DFT results

crystal  space group  method  in-plane (ab) hole effective mass [mₑ]
Cs2EuBr2Cl2  I4/mmm  r2SCAN+rVV10  11